{"formula": "bismuth atom replacing sulfur in a free-standing 1T-HfS2 monolayer", "xc": "r2SCAN+rVV10", "remark": "not checked against measurements", "formation energy when neutral (from solid Bi and α-S) [eV]": 3.71}